Task: estimate the r²SCAN+rVV10 result for an isolated slab with 6 metal-atom layers built from bulk P42/nmc HfO2 in the (110) orientation (reference cell for hkl: 3.6 × 3.6 × 5.2 Å, adsorbate loading per face: 4 H2O per 26 Å²) (remark: not checked against measurements).
Answer: mean bond length in cation layer 1 (counted from the surface, mean of both faces) 2.186 Å, mean bond length in cation layer 2 (counted from the surface, mean of both faces) 2.122 Å and mean bond length in cation layer 3 (counted from the surface, mean of both faces) 2.148 Å